Calculated properties

ordered Sn0.2Si0.8C (space group P3m1, no. 156), uniaxially strained by +1.5% along [11-20]
functional: GGA-PBEsol
lattice constant a: 3.179 Å
lattice constant c: 13.05 Å
density: 4.196 g/cm³
mean distance to the nearest neighbour: 1.904 Å
shortest distance from C to its first shell of neighbours: 1.846 Å
longest distance from C to its first shell of neighbours: 2.055 Å

ordered ZnS0.5Se0.5 (space group P3m1, no. 156), ε_biax = -1% in the (0001) plane
functional: GGA-PBE
lattice constant a: 3.903 Å
lattice constant c: 6.512 Å
density: 4.673 g/cm³
mean distance to the nearest neighbour: 2.380 Å
shortest distance from Zn to its first shell of neighbours: 2.354 Å
longest distance from Zn to its first shell of neighbours: 2.481 Å